DFT results

Crystal	Space group	Case	Theory	Remark	Formation energy per atom [eV per atom]	lab value
NbO2	I41/a	-	GGA-PBE	doubtful: it includes the strain energy of another functional's geometry	-2.5	NbO2 (deformed rutile, I41/a): formation enthalpy = -190.4 kcal/mol (298.15 K, third-law analysis of data at 1673-1823 K, H2 reduction equilibrium)
In3Ni	P6_3/mmc	-	DFT-LDA	-	0.1	-
LiEuErSe3	C2/m	-	PBE+U	-	-2.0	-
AlGaIn4N3P3	P3m1	-	DFT-LDA	-	-0.2	-
Cs2CuInO2	C2/m	-	GGA-PBE	-	-0.9	-
silver difluoride	P4_2/mnm	-	r²SCAN+rVV10	doubtful: it includes the strain energy of another functional's geometry	-1.3	AgF2 (Pbca): formation enthalpy = -360 kJ/mol (298 K)
Ge3Ni3PdSi	Pm	-	r2SCAN meta-GGA	-	-0.3	-
ordered Sb2S0.5Te2.5	Pm	-	PET-OMAD-S+D3(BJ) (machine-learned potential)	-	-0.1	-
GaAl3As3Sb	Pmm2	-	MACE-MPA-0 (machine-learned potential)	-	-0.4	-
Be3HgS2Te2	P3m1	-	GGA-PBEsol	-	-0.4	-
AlGaAs2	Cm	Cm order with 56% unlike pairs	GGA-PBEsol	-	-0.4	-
CoIrNiSi6	P3m1	-	vdW-DF	doubtful: it includes the strain energy of another functional's geometry	-0.2	-
PtCoSi2	P4/mmm	-	BLYP	doubtful: it includes the strain energy of another functional's geometry	0.1	-
ClGaInSb	P3m1	-	PET-OMAD-S (machine-learned potential)	doubtful: it includes the strain energy of another functional's geometry	-0.2	-
Rb2CaZnF6	P4/mmm	-	GGA-PBE	-	-3.0	-
CGeOSr	P3m1	-	LAK	doubtful: it includes the strain energy of another functional's geometry	-0.8	-
K2Ca2AsP	P4mm	-	MACE-MPA-0 (machine-learned potential)	-	-0.8	-
InNbO6Sr2	P4/mmm	-	GGA-PBEsol	-	-2.6	-
MoReS2Te2	P-6m2	-	GGA-PBE	doubtful: it includes the strain energy of another functional's geometry	-0.2	-
TiCo2Ni	P4/mmm	-	optB88-vdW	-	-0.4	-
AlAsBSb	R3m	-	PET-OMat-S (machine-learned potential)	-	0.3	-
ordered Sn0.5Ge0.5C4	R3m	-	SevenNet-0 (machine-learned potential)	-	1.0	-
IrCo3	Cmc21	-	SevenNet-0 (machine-learned potential)	-	0.0	-
BLiO4Si	I-4	-	DFT-LDA	doubtful: it includes the strain energy of another functional's geometry	-2.9	-
Rb2TaNbO6	Pm	-	GGA-PBEsol	-	-2.6	-
ordered BiIn0.5Ga0.5O3	P-6m2	-	GGA-PBEsol	-	-1.5	-
zinc-blende ZnS	-	-	GGA-PBE	-	-0.8	formation enthalpy = -203 kJ/mol (zinc blende, 298 K)
Rb6FeSb3	P21/m	-	GGA-PBE	-	-0.2	-
LaMn10Sm	Immm	-	GGA-PBE	-	0.2	-
As3B2Ga4N3	Cm	-	r2SCAN meta-GGA	-	0.0	-
Ag2Cu2In3Sn	Pmm2	-	r2SCAN meta-GGA	-	0.0	-
B3InN4	Imm2	-	vdW-DF-C09	doubtful: it includes the strain energy of another functional's geometry	-0.3	-